Computed values

| Crystal | Space group | Theory | Result |
|---|---|---|---|
| monoclinic Hf6CoNi3Si6 | No. 8 | PET-OMat-S (machine-learned potential) | incompressibility 166 GPa |
| cubic ordered BeSe0.25S0.75 | No. 215 | PBEsol+D3(BJ) | reciprocal of the direction-averaged inverse hole effective mass 0.415 mₑ |